First-principles data

trigonal Zr4CSb2P (P-3m1) by r²SCAN → volume 19.6 Å³ per atom
hexagonal Cs2AcF6 (P-62m) by r²SCAN → volume 20.8 Å³ per atom
tetragonal Fe3Ni2 (P4/mmm) by r²SCAN → volume 11.3 Å³ per atom
NiAuSe2 (R-3m) by r²SCAN → volume 20.5 Å³ per atom